First-principles data

formula & symmetry & method & remark & magnetic moment [μB/atom] \\
\hline
Hf5O2N5 & C2/m & r2SCAN & - & 0.00 \\
tetragonal lithium cadmium indium telluride (LiCd2InTe4) & #121 & HSE06+D3 & - & 0.00 \\
cubic hafnium ruthenium oxide (Hf7RuO16) & #225 & r2SCAN0 & - & 0.00 \\
orthorhombic terbium nickel silicide (Tb3NiSi2) & #62 & r2SCAN & 4f moments left out; the magnetic order is undecided & 0.15 \\
Mg2In2Te5 & P-3m1 & r2SCANh & - & 0.00 \\
U2C2Se & P-3m1 & r2SCAN+rVV10 & - & 0.00 \\
orthorhombic hafnium tin oxide (HfSn11O24) & #47 & r2SCAN & - & 0.00 \\
trigonal silver scandium selenide (AgScSe2) & #164 & r2SCAN & - & 0.00 \\
Ag16ZnB15Se32 & I-4 & r2SCANh & - & 0.00 \\
CsW2O6 & Fd-3m & r2SCAN & - & 0.11 \\
Y4AsSe3 & I4/mmm & r2SCAN+rVV10 & - & 0.00 \\
rhombohedral Ba3Sr3Sb2N2 & #166 & r2SCAN & - & 0.00 \\
rhombohedral SiTe & #160 & r2SCAN+rVV10 & - & 0.00 \\
orthorhombic strontium tantalum oxide (SrTa2O4) & #57 & HSE06 & - & 0.00 \\
hexagonal Ba-Co-In compound BaCo2In9 & #191 & r2SCAN+rVV10 & - & 0.00 \\
trigonal In36TcTe17Se18 & #156 & r2SCAN+rVV10 & the magnetic order is undecided & 0.04 \\
Fe8Ga & I4/mmm & r2SCAN & - & 2.32 \\
Nd3Te4 & I-43d & r2SCAN & 4f moments left out & 0.00 \\
tetragonal Mn-Fe-Al compound Mn3FeAl4 & #123 & r2SCAN & - & 0.07 \\
orthorhombic copper mercury gallium telluride (CuHg2GaTe4) & #31 & HSE06+D3 & - & 0.00 \\
orthorhombic cadmium indium bromide (CdIn2Br4) & #55 & HSEsol & - & 0.00 \\
tetragonal copper gallium selenide (Cu5Ga9Se16) & #115 & r2SCAN & - & 0.00 \\
La3MnGaS7 & P63 & r2SCAN & - & 0.00 \\
Zr4BN2 & C2/m & r2SCAN & - & 0.00 \\